crystal & space group & system & functional & remark & result \\
\hline
GeAt4O12 & P-1 & Cl_O, site 2i at 0.16 0.24 0.88 & r²SCAN with HSE06 band edges & - & trap level Et − Ev (+1/-1) 2.22 eV; trap depth Ec − Et (+1/-1) 1.08 eV \\
silver metasilicate & P212121 & Vac_Ag, site 4a at 0.02 0.09 0.28 & r²SCAN with HSE06 band edges & further charges may be stable & trap level Et − Ev (0/-1) 0.75 eV; trap depth Ec − Et (0/-1) 1.27 eV \\
α-Al2O3 & R-3c & Mg on Al's site next to a vacancy of O & HSE & - & trap level Et − Ev (+1/0) 3.91 eV; trap depth Ec − Et (+1/0) 4.19 eV; trap level Et − Ev (0/-1) 4.65 eV; trap depth Ec − Et (0/-1) 3.46 eV \\
AgIr(SO4)2 & C2/m & F on O's site, site 4i at 0.29 0 0.89 & HSE & - & trap level Et − Ev (+1/-1) 1.66 eV; trap depth Ec − Et (+1/-1) 1.96 eV \\